Calculated properties

| compound | symmetry | method | volume [Å³ per atom] |
|---|---|---|---|
| Mg2Ge2SbAs2P | C2 | DFT-LDA | 24.6 |
| WTa5Nb | Cm | r2SCAN meta-GGA | 17.7 |